Calculated properties

NiLaSrH5 in #14 / r2SCAN / calculated bandgap 0.4 eV